First-principles data

According to r2SCAN meta-GGA, CoAl2 (space group Fm-3m) has an atomic volume of 14.7 Å³ per atom.

According to HSE06 hybrid DFT, AlCoMn2 (space group No. 216) (+1.5% shear strain between [110] and [001]) has a calculated energy band gap of 0.00 eV.

According to PET-OMat-S (machine-learned potential), Pd3W (space group No. 194) has a compression modulus of 223 GPa.

At the HSE12+SOC level, AgCa6Pt (space group No. 38) (+1.5% uniaxial strain along [010]) shows a calculated energy band gap of 0.00 eV.

According to rev-vdW-DF2, Ru2SiTa (space group No. 123) has an electronic DOS in a window of about ±0.2 eV centered on the Fermi energy of 0.632 states/eV per atom and a mean magnitude of the group velocity on the Fermi surface of 4.623 10⁵ m/s.

According to PET-OMat-S (machine-learned potential), CaO4Se (space group No. 31) has a GH of 21.77 GPa, an E_VRH of 54.74 GPa, a Hill-averaged Poisson ratio of 0.257, a speed of sound (longitudinal, polycrystalline) of 4.477 km/s, a speed of sound (shear waves, polycrystal) of 2.561 km/s and a Debye temperature from elastic wave velocities of 341.5 K.

According to GGA-PBEsol, CsScSe2 (space group No. 166) has a heat of formation of -1.61 eV per atom.

At the SevenNet-0 (machine-learned potential) level, PdSi2Zr2 (space group No. 71) shows a heat of formation of -0.94 eV per atom.

At the r2SCAN meta-GGA level, Al5Ga2P4Sb3 (space group No. 160) (+3% biaxial strain in the (11-20) plane) shows an out-of-plane strain normal to (11-20) of -1.523 %.

At the MACE-MPA-0 (machine-learned potential) level, B2CoIrSr (space group No. 119) shows a heat of formation of -0.43 eV per atom.

At the DFT-LDA level, LiTiRuAs (space group F-43m) (remark: without LO-TO splitting) shows a top zone-centre optical mode of 437 1/cm.

As measured, unstrained CoGeMn (Ni2In type, P63/mmc) has a saturation moment per atom of 0.9 μB. According to DFT-LDA, hexagonal CoGeMn (space group No. 194) (+2.4% biaxial strain in the (10-10) plane) has a magnetic moment of 1.09 μB/atom.